First-principles data

compound & symmetry & method & bulk resistivity times mean free path along the axis where the product is largest [×10⁻¹⁶ Ω m²] \\
\hline
Sr3Ni2P3 & Cmcm & r²SCAN & 133 \\